First-principles data

Crystal  Space group  Case  Functional  Ionization potential [eV]
CaAlSiH  P3m1  (11-20) surface, 10.3 Å film  r2SCAN  4.40
K3ReH6  Fm-3m  (110) surface, 9.0 Å film  TASK  1.13
Ag3Br2Cl2(100)  P-1  7.8-Å-thick slab  HSE06  7.03
Ag2InGaSe2Te2  C2  (100) surface, 12.5 Å film  HSE06  5.84
AlP  P42/mnm  (001) surface, 3.9 Å film  rSCAN  6.23
Ba2HgAsBi  Cmc21  (100) surface, 9.5 Å film  HSE06  3.50
PtTeSe4  -  2D form  HSE06  5.38
Zr2N2S  P-3m1  (11-20) surface, 5.4 Å film  PBEsol  4.07